{"compound": "WAl2O5", "space_group": "C2, #5", "method": "r²SCAN", "remark": "the magnetic order is undecided", "maximum on-site magnetic moment [μB]": 0.75, "magnetisation μ0M [T]": 0.06, "abs((N_↑ − N_↓)/(N_↑ + N_↓)) at EF [%]": 36, "energy by which FM order is favored over the best competing order [meV per magnetic atom]": 2}
{"compound": "IrI2Br2", "space_group": "P-1, #2", "method": "r²SCAN+rVV10", "formation energy per atom [eV per atom]": -0.2}
{"compound": "Al2IrO6", "space_group": "P-31m", "system": "(0001) surface", "method": "r²SCAN", "ionisation energy [eV]": 8.2}
{"compound": "GaLaCa2S5", "space_group": "Cmc2_1, #36", "method": "r²SCAN", "calculated band-gap energy [eV]": 2.2}
{"compound": "Fe3Mn4", "space_group": "I4/mmm, #139", "method": "r²SCAN", "maximum on-site magnetic moment [μB]": 3.46, "magnetisation μ0M [T]": 0.40, "abs((N_↑ − N_↓)/(N_↑ + N_↓)) at EF [%]": 11, "energy by which FM order is favored over the best competing order [meV per magnetic atom]": -155}
{"compound": "ScSi2O6", "space_group": "C2/c, #15", "method": "r²SCAN", "calculated band-gap energy [eV]": 3.2}
{"compound": "N3H12NaLiAl7TiF30", "space_group": "P1, #1", "method": "HSE", "calculated minimum direct band gap [eV]": 5.39, "density [g/cm^3]": 2.54}
{"compound": "ScInN2", "space_group": "P-3m1", "method": "r²SCAN+rVV10", "formation energy per atom [eV per atom]": -1.1}
{"compound": "(100) Co2MoTiSi2 surface", "space_group": "I-42d, #122", "system": "no spin", "method": "r²SCAN+rVV10", "specific surface energy [J/m^2]": 3.1}
{"compound": "(11-22) Cd5MnO11H7F2 surface", "space_group": "P3m1, #156", "system": "no spin", "method": "r²SCAN+rVV10", "specific surface energy [J/m^2]": 0.4}
{"compound": "high boracite (Mg3B7O13Cl)", "method": "r²SCAN", "density [g/cm^3]": 2.98, "decomposition energy ΔEd (compound minus competing phases) [meV atom⁻¹]": 8, "cohesive energy [eV per atom]": 6.33, "experimental value": "Mg3B7O13Cl (boracite, orthorhombic, Pca21): density 2.89 g/cm³"}
{"compound": "CuLaBa3As4", "space_group": "Pc, #7", "method": "r²SCAN", "volume per atom [Å³ per atom]": 32}
{"compound": "NbScO4", "space_group": "Pnc2, #30", "method": "r²SCAN+U", "magnetization M [μB per atom]": 0.0}
{"compound": "TaMgO3", "space_group": "P-1, #2", "method": "r²SCAN", "volume per atom [Å³ per atom]": 11}
{"compound": "Fe4S3", "space_group": "Cmcm", "method": "r²SCAN+rVV10", "density [g/cm^3]": 4.35, "decomposition energy ΔEd (compound minus competing phases) [meV atom⁻¹]": 48, "cohesive energy [eV per atom]": 4.54, "electronic density of states at the Fermi level N(EF) [per eV per atom]": 0.11}
{"compound": "cubic RuSrO3", "space_group": "Pm-3m, #221", "method": "r²SCAN", "magnetization M [μB per atom]": 0.4, "experimental value": "RuSrO3 (perovskite): saturation moment per atom 0.32 μB (approximate, ground state)"}